Computed values

WC gives AgK5O2Se (space group P4/mmm) an incompressibility of 30 GPa.

PET-OMat-S (machine-learned potential) predicts that AuCdSc (space group P-62m) has an incompressibility of 88 GPa.

SevenNet-0 (machine-learned potential) predicts that FeRuZn4 (space group Pmmm) has an incompressibility of 103 GPa.

r2SCAN gives NiPt2Ta3 (space group P2_1/m) an incompressibility of 238 GPa.

In the lab, CdTe (4-coordinated) shows a bulk modulus of 42 GPa. WC predicts that wurtzite cadmium telluride (space group P6_3mc) has an incompressibility of 42 GPa.

MACE-MPA-0 (machine-learned potential) gives Ba2O9SnZr3 (space group P4/mmm) an incompressibility of 156 GPa.

PET-OMat-S (machine-learned potential) predicts that TiPtSi (space group P-62m) has an incompressibility of 183 GPa.

r2SCAN gives IrTi5W4 (space group P4/mmm) an incompressibility of 210 GPa.